GaAl2PAs2 [No. 119]
functional: SCAN
remark: doubtful: it includes the strain energy of another functional's geometry
enthalpy of formation: -0.57 eV atom⁻¹